DFT results

compound; symmetry; case; functional; remark; result
Sn4AuNi2; R-3m, rhombohedral; -; r²SCAN+rVV10; -; density of states within about 0.4 eV of the Fermi level 0.347 states/eV per atom
Pd2Co; I4/mmm, tetragonal; -; HSE06 hybrid DFT; -; calculated band gap 0.00 eV
1T-HfTe2; -; Ca_{Hf}, substitution level 1/9; r²SCAN+D3(BJ); -; "lattice constant a 4.007 Å; lattice constant c 6.687 Å; mean distance from the doped site to its 6 nearest neighbours 3.049 Å; change in volume per atom 0.534 %"
Cd2MgSSe2; Cmc21, orthorhombic; (010) surface, 3.6 Å thick film; r2SCAN meta-GGA; -; electron affinity 3.33 eV
CuSrNaF6; P312, trigonal; -; TASK; -; largest spin moment on one atom 1.164 μB
Al2FeLaO6; R3, rhombohedral; -; DD-r²SCANH; not the ground state; "calculated widest gap near the Fermi level 4.178 eV; calculated gap between filled and empty levels 4.178 eV; largest spin moment on one atom 4.180 μB"
NbMo2C3; P-62c; -; r2SCAN meta-GGA; -; bulk modulus 332 GPa
ordered BeSnP1.5As0.5; C2, monoclinic; Si_{Sn}, substitution level 1/12; N12; doubtful: the cell isn't fully relaxed; substitution energy -0.25 eV